Simulation summary

Si$_\text{Al}$ (site 1 of 3) in Ag$_{5}$Al$_{3}$ (R3m) (1-in-12 replacement) was studied in PET-OMat-S (machine-learned potential), where its substitution energy E$_{sub}$ equals 0.59 eV.